First-principles data

Calculations on the oxygen–tungsten neutral-atom pair in isolation (lowest electronic state found) with scalar-relativistic r2SCAN yield an energy of the highest occupied orbital at an internuclear distance of 0.2 Å of -3.76 eV, an energy of the highest occupied orbital at an internuclear distance of 0.25 Å of -3.71 eV, an energy of the highest occupied orbital at an internuclear distance of 0.3 Å of -3.82 eV, an energy of the highest occupied orbital at an internuclear distance of 0.35 Å of -4.46 eV, an energy of the highest occupied orbital at an internuclear distance of 0.4 Å of -4.84 eV and an energy of the highest occupied orbital at an internuclear distance of 0.45 Å of -4.89 eV.
Calculations on a N–In defect pair (NO–InHf) in monoclinic hafnium(IV) oxide (#14) (charge +3, at a 3-fold site of O, C1 symmetry, local vibrational mode: the highest of 2) with r2SCAN (remark: its lab check passed, but had no case like this) yield an ω_harm of 1113 cm-1, a harmonic LVM frequency (defect nitrogen as ¹⁵N instead of ¹⁴N) of 1091 cm-1 and a harmonic vibrational frequency with ¹⁸O substituted for ¹⁶O at an O site 1.35 Å from the defect N atom of 1096 cm-1.